DFT results

* ordered Ge0.5Si0.5O2 in #113: HSE06@PBE computed smallest direct gap 4.817 eV
* O2Ti in #62: PBEsol computed smallest direct gap 3.085 eV [experimental value: O2Ti (anatase, I41/amd): smallest direct gap 3.5 eV]